First-principles data

* amorphous Al2O3 with 7.2 OH per nm², C atom (bonded to 3 H and C; one of 6 alike) of intact adsorbed W(NtBu)2(NMe2)2, coverage 0.45 per nm²: PBEsol ΔSCF on r²SCAN+rVV10 geometries (remark: not checked against measurements; one small patch, and a learned potential made the glass; the surface is metastable, as it has a lower form; at best metastable, as a reacted form is lower) core-level C 1s binding-energy shift (relative to C bonded to 3 H and C in gaseous W(NtBu)2(NMe2)2) 0.03 eV
* alpha-quartz GeO2, Si_Ge-Si_Ge complex, charge 0, C1 symmetry, local vibrational mode: the 16th highest of 16, in a phonon gap: r2SCAN KE(O)/KE(mode) for O at 1.63 Å from defect Si (maximum over 4 such atoms) 0.15, fraction of the mode's kinetic energy on an O atom 1.63 Å from the defect's Si (2nd largest fraction among 4 such atoms) 0.14, kinetic energy distribution (KED) fraction for the 3rd most contributing of 4 O atoms located 1.63 Å from the defect Si 0.12, KE(O)/KE(mode) for O at 1.62 Å from defect Si (maximum over 3 such atoms) 0.10, fraction of the mode's kinetic energy on an O atom 1.62 Å from the defect's Si (2nd largest fraction among 3 such atoms) 0.09, mode kinetic energy fraction on the 4th largest contributor of the 4 O neighbours 1.63 Å from the defect's Si 0.08
* baddeleyite-type HfO2, Ta_Hf-Sr_Hf complex, charge -1, atom: Ta with 7 O at 1.90 to 2.25 Å, part of the defect: PBEsol ΔSCF on r²SCAN geometries (remark: such values missed their lab check, which had only other elements; the frozen core may make Ta's shifts 10 to 20% too large) Ta 4f BE shift referenced to the tantalum-on-hafnium defect with charge +1 -0.62 eV
* bare C54-TiSi2(001), surface Si atom (bonded to 2 Si and 4 Ti, and to W of the adsorbate; 0.1 Å below the adsorbate-free surface's top heavy atom) beside reacted WCl5 (split into Cl4W (on Si and Ti) and Cl (on Ti)), coverage 0.64 per nm²: r²SCAN+rVV10 (remark: the thin slab distorts; the surface is metastable, as it has a lower form; other products may be lower) shortest Si–Si bond 2.42 Å, maximum bond distance r_max(Si–Si) 2.61 Å, smallest bonded Si–Ti distance 2.52 Å, longest Si–Ti bond 2.86 Å, Si–W bond length to the adsorbate 2.45 Å
* initially bare tetragonal SrTiO3(001), SrO-ended, after replacing 2.5 O per nm² by S, simulation cell with a 1.21 nm² cross-section parallel to the surface: r²SCAN+rVV10 mean q_Bader(S) for added S bonded to 4 Sr and 1 Ti -1.45 e, ⟨d_S–Ti⟩ for added S with 4 Sr and 1 Ti neighbors 2.800 Å, mean length of the S–Sr bonds of added S bonded to 4 Sr and 1 Ti 2.902 Å
* amorphous Ga-Zn oxide (Ga:Zn = 5:1), H atom (neighbours Zn at 1.71 Å (which has 4 O), Ga at 1.74 Å (4 O); nearest O at 2.37 and 2.50 Å) at interstitial H (charge -1; as H on metal; nearest metals Zn at 1.7 Å, Ga at 1.7 Å, Zn at 2.5 Å, Ga at 2.9 Å and Ga at 3.1 Å): r2SCAN (remark: such values missed their lab check, which had only other elements; a learned potential made the glass; usually not the lowest form at this charge; the sign means little, as η is near 1) ²H quadrupole coupling constant C_Q 0.044 MHz, η (EFG) 0.90
* a shorted capacitor of wurtzite Zn0.67Mg0.33O (0001) between Ti(0001) electrodes, 8 cation planes thick, ordered alloy with zigzag chains of the rarer cation, hcp Ti strained to fit the film, single domain: RPBE on r²SCAN+rVV10 geometries (remark: the same calculation in HSE06 missed its lab check; an electrode reconstructed; an interface reacted; a band edge is near the Fermi level in r2SCAN+rVV10, so carriers may spill into the film) electron injection barrier at the electrode from which the polarization points away -0.53 eV, conduction-band offset from the electrode Fermi level (P toward the interface) -0.30 eV, hole Schottky barrier height with polarization pointing away from the interface 2.36 eV, hole Schottky barrier height with polarization pointing toward the interface 2.13 eV
* (111) CdF2 surface, reaction Cd* + 2 F* + 2 CH3OH(g) → Cd vacancy + Cd(OCH3)2(g) + 2 HF(g) at a top Cd atom (originally bonded to 7 F), simulation cell with a 1.50 nm² cross-section parallel to the surface: RPBE//r²SCAN+rVV10 (remark: r2SCAN+rVV10 missed its lab check on which materials etch) overall energy of reaction per atom etched 3.30 eV
* Zn2SiO4 (amorphous), reaction Zn-O + H2 → Zn-H + H-O of one molecule with one Zn-O bond, at one 2.01 Å Zn–O bond chosen for a low-energy product, with the attacked Zn bonded to 5 O and the leaving O bonded to 1 Si and 2 Zn at 95° and 140° to the bond: rev-vdW-DF2 on r²SCAN+rVV10 geometries (remark: barely checked against measurements; a learned potential made the glass; other bonds change too; probably about 0.2 eV too low, to judge by coupled cluster on molecules; the search is unsure in glasses with a metal; reducing the cations instead may be far more favourable) barrier height ΔE‡ relative to the infinitely separated molecule and glass 1.09 eV, ETS − E(lowest state of the molecule beside the bond) 1.13 eV
* amorphous Si2N2O with 1.7 NH2, 3.4 OH and 3.4 NH per nm², etch step (*O)SiF3 + HCl(g) → *OH + SiClF3(g) (HCl breaking the last Si-O back bond; once the site has reacted with 2 HF; the site also has a dative bond to *NH2), at the Si that starts bonded to F at 1.64, F at 1.64, F at 1.67, N at 1.75 and O at 1.77 Å, whose 1.77 Å bond breaks, 1.18 nm² cell: HSE06-D3(BJ)//r²SCAN+rVV10 (remark: r2SCAN+rVV10 missed its lab check on barriers; a higher saddle may lie on the way; a proton is already shared or passed in the adsorbed state; its edge-sharing tetrahedra may be unusually reactive; one patch of a glass that a learned potential made; one site of one small amorphous model; other bonds change too; the reference surface relaxed to a lower form; the surface is metastable, as it has a lower form) forward barrier from the adsorbed state 2.99 eV
* α-cristobalite SiO2(101) at a hydroxyl coverage of 4.9 nm⁻² (one OH per silanol Si), reaction O-SnMe3* + NH3 → O-SnMe2(NH2)* + CH4 (co-reactant's ligand exchange; following O-H* + SnMe4 → O-SnMe3* + CH4; the grafted Sn is bonded to one O of the surface), calculated in a cell of 1.63 square nanometers: r²SCAN+rVV10 Δμ⊥ per cell after the step vs. the surface before it (positive outward, any gas product removed) 0.36 e Å
* wurtzite AlN, O_i defect, μ_tot(q = -1) = 1 μB, μ_tot(q = -2) = 0 μB, q = -2 in a metastable atomic configuration: HISS + one-dimensional multiphonon theory with HSE06 coupling (remark: one charge is never the lowest (negative U); one vibration describes it poorly; other routes probably dominate; such values missed their lab check badly, and real capture can be far faster) hole-capture cross section of the -2 charge state at room temperature, direct multiphonon process 9.3e-22 cm²